formula & system & theory & remark & initial-state O 1s binding-energy shift (relative to its element's mean in the defect-free film) [eV] & initial-state O 1s binding-energy shift (relative to the same atom without the defect) [eV] \\
\hline
non-crystalline InGaZnO₄ & O atom (bonded to 4 In; 3.72 Å from the defect) at an O vacancy holding two H (charge 0; as two H on metals; the missing O was bonded to 3 In and 1 Zn; nearest metals In at 2.1 Å, In at 2.3 Å, Zn at 2.3 Å, In at 2.4 Å and Zn at 2.9 Å) & r2SCAN & not checked against measurements; a learned potential made the glass; includes a lasting rearrangement of the glass; with the core hole its sign may differ & -0.13 & -0.42 \\